Simulation summary

β-WB (Cmcm), Ag substituting for W, 1 in 14 / r2SCAN meta-GGA / substitution energy E$_{sub}$: 3.2 eV
orthorhombic SiS$_2$, substitutional copper on the silicon site ($\mathrm{Cu_{Si}}$), 1 in every 12 substituted / r2SCAN+D3(BJ) / substitution energy E$_{sub}$: 4.2 eV